Calculated properties

Q: What does LAK on r2SCAN geometries give for an O atom (bonded to 1 In and 2 Ga; 3.96 Å from the defect) at an O vacancy holding two H (charge +2; as one H on metal and a hydroxyl; the missing O was bonded to 3 In and 1 Zn; nearest metals In at 1.8 Å, Zn at 2.0 Å, In at 2.4 Å, In at 2.6 Å and Ga at 3.5 Å) in amorphous InGaZnO4 (a-InGaZnO4) (remark: such values missed their lab check; a learned potential made the glass; includes a lasting rearrangement of the glass)?
A: The quadrupole coupling C_Q of ¹⁷O is 3.54 MHz.

Task: estimate the r2SCAN molecular dynamics result for the recoil ejection of O from the surface of α-cristobalite SiO2(101) with 4.9 × 10¹⁴ F atoms/cm² (kick 50° from the outward normal at a random open azimuth to the O atom, which has 2 O-Si bonds to the surface and lies 1.42 Å below the highest atom, 1.63 nm² cell at 0 K, one trajectory after a recoil of 14.05 eV).
Answer: force pulling the O back (at 136.83 fs) 0.00 eV/Å and force pulling the O back (at 163.83 fs) 0.01 eV/Å